* Ta3Mo (space group Imma): EAM (force field) volume per atom 17.3 Å³ per atom
* beta-Mn<sub>3</sub>Al<sub>9</sub>Si, Mg dopant on a Mn site (MgMn), site fraction 1/6: PET-OMat-S (machine-learned potential) ΔE<sub>sub</sub> 2.25 eV
* orthorhombic H<sub>2</sub>MoO<sub>3</sub>Cl<sub>2</sub> (space group Pmn2<sub>1</sub>), Nb dopant on a Mo site (NbMo), site fraction 1/4: HSE06 (remark: doubtful: it includes the strain energy of another functional's geometry) ΔE<sub>sub</sub> -0.41 eV
* tetragonal Rh<sub>5</sub>Pt<sub>2</sub> intermetallic (space group I4/mmm), neutral Rh vacancy (VRh) (site 3 of 3), 35 atoms per supercell: r²SCAN electronic DOS in a window of about ±0.4 eV centered on the Fermi energy 1.387 states/eV per atom
* tetragonal copper bismuth oxide (space group P4/ncc), Mo dopant on a Bi site (MoBi), site fraction 1/8: GGA-PBEsol (remark: not the ground state) electronic DOS in a window of about ±0.4 eV centered on the Fermi energy 0.199 states/eV per atom, degree of spin polarisation around E<sub>F</sub> -28.79 %, net spin magnetization integrated over the cell 1 μ_B, max. atomic spin moment m<sub>s</sub> 0.329 μ_B
* monoclinic platinum silver palladium germanide Pt<sub>4</sub>AgPdGe<sub>2</sub> (space group Cm): PET-OMAD-S (machine-learned potential) mixing energy relative to Pt<sub>2</sub>PdGe and Pt<sub>2</sub>AgGe in the C2/m structure 3.057 meV/atom
* tetragonal yttrium rhodium gallium silicide YRh<sub>2</sub>GaSi (100) surface (space group P4/nmm), slab thickness = 6.1 Å: BEEF-vdW vacuum work function 4.31 eV
* BaLa2RuO6 (space group R-3), Eu substituting for La, 1 in 8: GGA-PBEsol ΔE<sub>sub</sub> 1.10 eV
* PbZnSeTe, Tl dopant on a Pb site (TlPb) in a sheet, site fraction 1/9: r²SCAN+rVV10 (remark: doubtful: the moment doesn't fit the electron count, so bands are partly filled on this k-mesh) net spin magnetization integrated over the cell 0.500 μ_B, max. atomic spin moment m<sub>s</sub> 0.071 μ_B
* monoclinic Sc<sub>4</sub>Te<sub>4</sub>Se (space group C2/m): HISS electronic DOS in a window of about ±0.2 eV centered on the Fermi energy 0.339 states/eV per atom
* Sc3CoAu2 (space group P4/mmm), Zr substituting for Sc (13-fold site), 1 in 12: GGA-PBEsol electronic DOS in a window of about ±0.4 eV centered on the Fermi energy 0.776 states/eV per atom, degree of spin polarisation around E<sub>F</sub> -0.96 %, max. atomic spin moment m<sub>s</sub> 0.757 μ_B
* monoclinic Ba<sub>2</sub>OFAt (space group C2/m), neutral F vacancy (VF), 30 atoms per supercell: r²SCAN net spin magnetization integrated over the cell 1.001 μ_B, max. atomic spin moment m<sub>s</sub> 0.034 μ_B
* Ti4AgZn, (110) film, about 8 Å thick, with Au for the outermost Ag: GGA-PBEsol net magnetic moment μ 0.34 Bohr magnetons per atom
* rhombohedral ordered MgS<sub>0.5</sub>Te<sub>0.5</sub> (11-20) surface (space group R3m), slab thickness = 8.5 Å: PBEsol+SOC CBM depth below vacuum 3.34 eV
* cubic CaLaZnIn intermetallic (space group F-43m), (110)-oriented surface, slab thickness = 8.0 Å: LDA (remark: doubtful) electronic DOS in a window of about ±0.2 eV centered on the Fermi energy 0.667 states/eV per atom
* hexagonal MgLaPd intermetallic (space group P-62m): rev-vdW-DF2 (remark: doubtful: it includes the strain energy of another functional's geometry) formation energy per atom -0.65 eV per atom
* rhombohedral ordered Mg<sub>0.2</sub>Cd<sub>0.8</sub>S<sub>0.6</sub>Se<sub>0.4</sub> (space group R3m): r²SCAN+D3(BJ) formation energy per atom -0.96 eV per atom
* Mg2CdHgTe4 (space group P3m1), (11-20) surface, 6.9 Å film: HSE06 average distance from each atom to its closest neighbor 2.757 Å, extent of the slab's atomic coordinates along the surface normal 5.027 Å, shortest interatomic distance d<sub>min</sub> 2.711 Å
* rhombohedral silver orthotellurate (space group R-3): r²SCAN unit-cell edge length a 10.26 Å, unit-cell parameter c 6.114 Å
* monoclinic Ba<sub>2</sub>Au<sub>6</sub>Tl<sub>3</sub>In<sub>3</sub> intermetallic (space group Pm): HSE06 volume per atom 25.5 Å³ per atom
* monoclinic Ba<sub>2</sub>CN<sub>2</sub>BrI (space group Cm), S dopant on a N site (SN) (site 1 of 2), site fraction 1/8: PBEsol+D3(BJ) calculated largest gap near E<sub>F</sub> 2.897 eV, calculated highest occupied to lowest unoccupied eigenvalue gap 0.131 eV
* L10 CoPt (space group P4/mmm), Au substituting for Co, 1 in 16: r²SCAN unit-cell edge length a 2.704 Å, unit-cell parameter c 3.724 Å, mean dopant–neighbour distance over the 12 closest atoms 2.741 Å, atomic volume change ΔΩ/Ω<sub>0</sub> 1.988 %
* Cu3Au-type TiPt<sub>3</sub>, Pb dopant on a Pt site (PbPt), site fraction 1/24: HSE03 electronic DOS in a window of about ±0.4 eV centered on the Fermi energy 0.698 states/eV per atom
* LaPd6Si4 (space group P-6m2), Ga substituting for Si (9-fold site), 1 in 12: HSE06 ΔE<sub>sub</sub> -0.17 eV